Within HSE06, a vacancy of Si next to interstitial Li in α-quartz SiO2 in P3221 (charge -2, spin 1/2, about C1 symmetry, nucleus: O with 1 Si at 1.60 Å and 1 Li at 1.89 Å, with the most spin) (remark: HSE06, which gave the structure, may spread the hole too far) is found to have an isotropic ¹⁷O hyperfine coupling a of -52.8 MHz, an axial ¹⁷O hyperfine coupling b (A∥ = a + 2b) of -98.2 MHz, a quadrupole coupling eQVzz/h of ¹⁷O of -10.2 MHz, a field-gradient asymmetry η of 0.65, a net spin on the atom (in its Voronoi cell) of 0.628 electrons and a net s spin on the atom (in its PAW sphere) of 0.011 electrons.
An O atom (bonded to 2 In and 2 Ga; 3.20 Å from the defect) at an O vacancy holding one H (charge +1; as H on metal; the missing O was bonded to 2 In and 1 Zn; nearest metals In at 2.1 Å, In at 2.1 Å, Zn at 2.7 Å, Zn at 3.6 Å and Zn at 3.6 Å) in amorphous InGaZnO4 of low density (5.53 g/cm³) was studied in HSE06 on r2SCAN geometries (remark: such values missed their lab check; a learned potential made the glass), where its quadrupole coupling C_Q of ¹⁷O equals 1.58 MHz.
Within rev-vdW-DF2//r2SCAN+rVV10, the reaction Cl* + SiH3* → SiH3Cl (ligand's removal by a reducing agent's fragment; following SiH3Cl → SiH3* + Cl*; the grafted Si is bonded to three Ru of the surface) on bare Ru(0001) facet (in-plane supercell area 1.01 nm²) (remark: not checked against measurements; other bonds change too) is found to have an activation barrier (from the start of the path) of 0.81 eV and a reverse barrier (from the adsorbed products) of 0.11 eV.